First-principles data

formula  space group  system  functional  remark  result
rhombohedral ordered Sn0.1Ge0.9  R3m  neutral Sn on the Ge site (site 3 of 9), supercell of 30 atoms  r2SCAN  -  density of electronic states g(E) within roughly 0.4 eV on either side of the Fermi level 0.035 states/eV per atom
rhombohedral Cr2CoNiSb2  R3m  neutral Co vacancy, supercell of 24 atoms  PBEsol  -  density of electronic states g(E) within roughly 0.4 eV on either side of the Fermi level 0.813 states/eV per atom; spin polarization around the Fermi energy 82.77 %; total magnetization of the cell 21.02 Bohr magnetons; maximum local spin moment 3.024 Bohr magnetons
orthorhombic TiTaAl2  Pmmm  neutral Ti vacancy, supercell of 32 atoms  PBE  -  density of electronic states g(E) within roughly 0.4 eV on either side of the Fermi level 0.652 states/eV per atom
C15 TaV2  Fd-3m  W substituting for Ta, 1 in 8  BLYP  -  density of electronic states g(E) within roughly 0.4 eV on either side of the Fermi level 1.238 states/eV per atom
orthorhombic NiCu3Al4  Pmmm  neutral Cu vacancy (8-fold site), supercell of 32 atoms  PBEsol  -  density of electronic states g(E) within roughly 0.4 eV on either side of the Fermi level 0.217 states/eV per atom
tantalum disulfide  -  neutral S vacancy in a sheet, supercell of 36 atoms  r2SCAN  -  density of electronic states g(E) within roughly 0.4 eV on either side of the Fermi level 0.288 states/eV per atom
tetragonal Li2FeTe2  P-4m2  -  revPBE  not the ground state; doubtful  density of electronic states g(E) within roughly 0.4 eV on either side of the Fermi level 0.635 states/eV per atom; spin polarization around the Fermi energy -84.03 %
hexagonal zirconium nitride  P6_3/mmc  -  LDA  -  density of electronic states g(E) within roughly 0.4 eV on either side of the Fermi level 0.269 states/eV per atom
rock-salt ZrC  Fm-3m  Ta substituting for Zr, 1 in 16  r2SCAN  -  density of electronic states g(E) within roughly 0.4 eV on either side of the Fermi level 0.146 states/eV per atom
tetragonal ThCoSi3  I4mm  neutral Co vacancy, supercell of 25 atoms  r²SCAN+rVV10  -  density of electronic states g(E) within roughly 0.4 eV on either side of the Fermi level 0.372 states/eV per atom
A15 niobium-tin  Pm-3n  Zr on the Nb site, 16.7% Zr-doped  revTPSS  doubtful: the average over energy may be far from the value at the Fermi level itself, and can even change the other way  density of electronic states g(E) within roughly 0.4 eV on either side of the Fermi level 1.207 states/eV per atom
WTi3O8  Cmmm  Ta substituting for Ti (site 1 of 2), 1 in 6  r²SCAN+rVV10  -  density of electronic states g(E) within roughly 0.4 eV on either side of the Fermi level 0.483 states/eV per atom
Sb3O7F  Cmmm  -  PBE  -  density of electronic states g(E) within roughly 0.4 eV on either side of the Fermi level 0.073 states/eV per atom
rhombohedral TiCrC2  R-3m  W on the Cr site, 1 out of 7  PBE  -  density of electronic states g(E) within roughly 0.4 eV on either side of the Fermi level 0.510 states/eV per atom
trigonal Cd3SSe2  P-3m1  Sb on the S site, 1 out of 4  LDA (VWN)  -  density of electronic states g(E) within roughly 0.4 eV on either side of the Fermi level 0.270 states/eV per atom
monoclinic HfRu2IrO8  P2/m  N on the O site (next to 2 Ir and 1 Ru), 12.5% N-doped  PBE  -  density of electronic states g(E) within roughly 0.4 eV on either side of the Fermi level 0.547 states/eV per atom
trigonal TaMoN2  P3m1  O on the N site (site 2 of 4), 1 out of 16  r²SCAN+rVV10  -  density of electronic states g(E) within roughly 0.4 eV on either side of the Fermi level 0.314 states/eV per atom
monoclinic silicon carbide  Cm  neutral C vacancy (next to 3 C), supercell of 30 atoms  WC  doubtful  density of electronic states g(E) within roughly 0.4 eV on either side of the Fermi level 0.181 states/eV per atom
hexagonal ordered Rb3P0.5As0.5  P-6m2  neutral Rb vacancy (next to 3 As, 1 P and 7 Rb), supercell of 24 atoms  PBEsol+D3(BJ)  -  density of electronic states g(E) within roughly 0.4 eV on either side of the Fermi level 0.368 states/eV per atom
A15 Ti3Au  -  -  rSCAN  -  density of electronic states g(E) within roughly 0.4 eV on either side of the Fermi level 1.005 states/eV per atom
monoclinic AgCuAu3Sn3  Pm  -  vdW-DF-cx  -  density of electronic states g(E) within roughly 0.4 eV on either side of the Fermi level 0.402 states/eV per atom
orthorhombic Mo3ReS8  Pmm2  -  r2SCAN  -  density of electronic states g(E) within roughly 0.4 eV on either side of the Fermi level 0.228 states/eV per atom
orthorhombic Ti2NbVSi8  C222  -  PBEsol  -  density of electronic states g(E) within roughly 0.4 eV on either side of the Fermi level 0.324 states/eV per atom
orthorhombic TiNiSi  -  -  PBE  -  density of electronic states g(E) within roughly 0.4 eV on either side of the Fermi level 0.532 states/eV per atom
rhombohedral ZrMoS4  R3m  Hf on the Zr site, 1 out of 4  GFN1-xTB (tight binding)  -  density of electronic states g(E) within roughly 0.4 eV on either side of the Fermi level 0.208 states/eV per atom
cubic Mn6FeCu  Pm-3  neutral Cu vacancy, supercell of 32 atoms  r2SCAN  doubtful  density of electronic states g(E) within roughly 0.4 eV on either side of the Fermi level 1.397 states/eV per atom
delta′-niobium nitride  -  -  AM05  -  density of electronic states g(E) within roughly 0.4 eV on either side of the Fermi level 0.217 states/eV per atom
hexagonal Zr4CdAlC2  P-6m2  with -0.75% equibiaxial strain applied parallel to (0001)  PBE  -  density of electronic states g(E) within roughly 0.4 eV on either side of the Fermi level 0.548 states/eV per atom
tetragonal zirconium trialuminide  -  Zn on the Al site (site 2 of 3), 3.33% Zn-doped  LDA  -  density of electronic states g(E) within roughly 0.4 eV on either side of the Fermi level 0.280 states/eV per atom
bct tin  I4/mmm  -  revPBE  -  density of electronic states g(E) within roughly 0.4 eV on either side of the Fermi level 0.561 states/eV per atom; elastic constant C11 50.69 GPa; elastic constant C12 38.40 GPa; elastic constant C13 41.63 GPa; elastic constant C33 34.52 GPa; elastic constant C44 10.31 GPa
tetragonal NbW2Mo2  I4mm  neutral W vacancy (8-fold site), supercell of 25 atoms  LDA  -  density of electronic states g(E) within roughly 0.4 eV on either side of the Fermi level 0.662 states/eV per atom
orthorhombic ordered W0.2Mo0.8C  Amm2  neutral W on the Mo site (site 2 of 2), supercell of 30 atoms  optB88-vdW  -  density of electronic states g(E) within roughly 0.4 eV on either side of the Fermi level 0.200 states/eV per atom